r²SCAN gives Ta3GeB [Cmcm] an interband imaginary permittivity ε″ at 3 eV of 15 and an interband imaginary permittivity ε″ at 5 eV of 11.